First-principles data

| Compound | Space group | System | Method | Result |
|---|---|---|---|---|
| B$_3$NP$_2$ | No. 44 | - | PET-OMAD-S (machine-learned potential) | lowest zone-center optical phonon frequency (negative if imaginary) 281.2 cm^-1; average lattice thermal conductivity at 300 K 133.6 W/(m K); isotopically pure lattice thermal conductivity κ$_{pure}$ at 300 K, averaged over x, y and z 140.0 W/(m K) |
| WMnAl | No. 107 | - | PBEsol | lowest zone-center optical phonon frequency (negative if imaginary) 221.5 cm^-1 |
| BaCa$_4$Cd | No. 123 | biaxially strained by -1.5% in the (001) plane | PBEsol | lowest zone-center optical phonon frequency (negative if imaginary) 35.61 cm^-1 |
| AcKSe$_2$ | No. 166 | - | r2SCAN | static dielectric constant 10.9 |